Computed values

When rhombohedral Mg5S3SeTe in #160 is calculated with r2SCANh, the calculated E_g^dir is 2.424 eV.
We ran DFT-PBEsol on hexagonal Lu2O2S in #194 and found that its formation enthalpy is -3.22 eV atom⁻¹.
We ran hybrid DFT (HSE06) on orthorhombic Mo2PdSi3 in #38 and found that its lowest q = 0 optical phonon frequency ν_opt (minus sign if imaginary) is 48.73 cm⁻¹.
When tetragonal KNa4CuO2Se in #123 (uniaxial strain ε = +3% along [001]) is calculated with N12 (remark: without LO-TO splitting), the highest-frequency Γ mode without LO–TO splitting is 620 cm⁻¹.
We ran rMS-RPBEl on NbVFe in Imma and found that its volume is 13.8 Å³/atom.
We ran DFT (LDA) on monoclinic Cd2Si2P3Sb in #5 (with the lattice vectors of Cd2Si2P3As) and found that its calculated energy gap is 0.59 eV.
When tetragonal Ni2AuCd in #123 (uniaxial strain ε = -0.5% along [100]) is calculated with hybrid DFT (HSE06), the lowest q = 0 optical phonon frequency ν_opt (minus sign if imaginary) is 79.38 cm⁻¹.
When α-Bi2SeO5 is calculated with DFT-PBEsol (remark: doubtful: it includes the strain energy of another functional's geometry), the formation enthalpy is -0.98 eV atom⁻¹. Experimentally, Bi2SeO5 (Aem2) has a formation enthalpy of -959.49 kJ/mol (298.15 K, solution reaction calorimetry).
We ran r2SCAN+D3(BJ) on trigonal PtSn2S5Se in #156 and found that its lowest q = 0 optical phonon frequency ν_opt (minus sign if imaginary) is 21.73 cm⁻¹.
When monoclinic K2NaInBr4 in #10 is calculated with r2SCAN+SOC, the calculated E_g^dir is 3.384 eV.
We ran PET-MAD-S 1.6 (machine-learned potential) on orthorhombic Ti8ZnCd in #65 and found that its polycrystalline shear wave velocity is 2.642 km s⁻¹ and its Debye temperature (elastic) is 340.7 K.
We ran HSE12s on Hf3ZrSn2 in P-4m2 and found that its calculated energy gap is 0.00 eV.